Computed values

a free-standing (101) film of 2 cation layers cut from tetragonal (P42/nmc) ZrO2, indexed on a 3.6 × 3.6 × 5.2 Å cell, with 4 H2O taken up on each face per 45 Å² cell; one-shot HSE06 on r²SCAN+rVV10 orbitals and geometries (remark: this method missed its lab check; sensitive to the arrangement of H; the k-mesh can miss a band edge); mean bulk-based ionization potential (IP) of the top and bottom surfaces 6.74 eV
unsupported 8-cation-layer HfO2 (011) slab cleaved from the monoclinic P21/c phase, -1.5% equibiaxial strain, adsorbate-free; HSE06 on r²SCAN+rVV10 geometries (remark: not checked against measurements; the k-mesh can miss a band edge); ionisation energy I (mean of top and bottom faces) 7.72 eV; electron affinity averaged over both surfaces 2.03 eV; calculated bandgap energy (counting any surface states) 5.68 eV